First-principles data

LiNb3O8 [Cm], at a pressure of 2 GPa | r2SCAN (remark: without LO-TO splitting) | maximum zone-center phonon frequency (no LO-TO splitting): 974 cm-1
HfRu3B [Pm-3m] | MACE-MPA-0 (machine-learned potential) | isotropic shear modulus μ (Hill approximation): 136.4 GPa | Hill-averaged Young's modulus: 344.2 GPa | elastic modulus C11: 446.5 GPa | elastic modulus C12: 138.4 GPa | elastic modulus C44: 125.7 GPa | polycrystalline Poisson's ratio ν (Hill average): 0.262
NaIrS2 [P3m1] | DSH | theoretical minimum vertical band gap: 2.616 eV
LuCr2Si2 [I4/mmm] | PET-OMat-S (machine-learned potential) | formation energy: -0.45 eV atom⁻¹
FeF4 [Cmmm] | rVV10 (remark: not the ground state; doubtful: two programs disagree under rVV10) | volume per atom: 12.6 Å^3/atom
NiLi7 [Fm-3m] | HISS (remark: doubtful: a missing or small moment may come from starting with too little spin, or none) | electronic density of states near the Fermi level (within about 0.2 eV): 0.362 states/eV per atom
ZrTi2Al4 [I4/mmm] | TM | formation energy: -0.45 eV atom⁻¹
Sr2PbSnO [P4/mmm] | LDA (remark: doubtful: it includes the strain energy of another functional's geometry) | alloy formation enthalpy from the Pm-3m parent compounds Sr3SnO and Pb3SnO: -79.07 meV per atom
Cd2ZnSe2Te [I-4m2] | HSE06 | formation energy: -0.70 eV atom⁻¹
TaMo5 [C2/m] | EAM (force field) (remark: without LO-TO splitting) | maximum zone-center phonon frequency (no LO-TO splitting): 271 cm-1
GaAl2P3 [P3m1], +1% uniaxial strain along [0001] | PBEsol | volume per atom: 20.5 Å^3/atom
L12 TiPt3 [Pm-3m], in the unit cell of HfPt3 | HSE06 | electronic density of states near the Fermi level (within about 0.2 eV): 0.207 states/eV per atom | average v_F: 3.691 10⁵ m/s
NaAgHgSiTe4 [I-4] | r2SCAN (remark: without LO-TO splitting) | maximum zone-center phonon frequency (no LO-TO splitting): 345 cm-1
RbK2LaBr6 [R3] | MACE-MPA-0 (machine-learned potential) | formation energy: -2.03 eV atom⁻¹
GaO [Immm] | r2SCAN | cell length a: 3.310 Å | unit-cell parameter b: 3.948 Å | lattice parameter c: 8.243 Å | density: 5.286 g/cm^3 | average nearest-neighbor distance: 1.955 Å
Mg3Co2Cu [Cmmm] | PBEsol | formation energy: 0.16 eV atom⁻¹